Computed values

Gd16O39Si8 in P1, #1 was studied in DFT-r2SCAN, where its ρ_calc equals 6.75 g cm⁻³, its decomposition energy (negative if stable) equals 11 meV per atom and its cohesive energy Ec equals 6.91 eV/atom.
GdO in P3m1 was studied in DFT-r2SCAN, where its ρ_calc equals 8.11 g cm⁻³, its decomposition energy (negative if stable) equals 81 meV per atom, its cohesive energy Ec equals 6.45 eV/atom and its total density of states (TDOS) at EF equals 0.13 per eV per atom.
Within DFT-r2SCAN, Al2Pt2SiZn in I-42d, #122 is found to have a ρ_calc of 8.92 g cm⁻³, a decomposition energy (negative if stable) of 50 meV per atom, a cohesive energy Ec of 4.86 eV/atom and a total density of states (TDOS) at EF of 0.36 per eV per atom.
BF4Ga in P213, #198 was studied in DFT-r2SCAN, where its ρ_calc equals 2.97 g cm⁻³, its decomposition energy (negative if stable) equals 28 meV per atom and its cohesive energy Ec equals 4.67 eV/atom.
Ag2I4Mg in I-4, #82 was studied in r²SCAN+rVV10, where its ρ_calc equals 4.93 g cm⁻³, its decomposition energy (negative if stable) equals 37 meV per atom and its cohesive energy Ec equals 2.64 eV/atom.
B4O3Ti7 in Immm, #71 was studied in DFT-r2SCAN, where its ρ_calc equals 5.01 g cm⁻³, its decomposition energy (negative if stable) equals 27 meV per atom, its cohesive energy Ec equals 6.42 eV/atom and its total density of states (TDOS) at EF equals 0.42 per eV per atom.
Within DFT (LDA), CoPdSn2Te2 in P21/c is found to have a ρ_calc of 8.70 g cm⁻³, a decomposition energy (negative if stable) of 40 meV per atom and a total density of states (TDOS) at EF of 0.34 per eV per atom.
CuTaSe2 in P63mc was studied in DFT-r2SCAN, where its ρ_calc equals 8.95 g cm⁻³, its decomposition energy (negative if stable) equals 111 meV per atom and its cohesive energy Ec equals 4.82 eV/atom.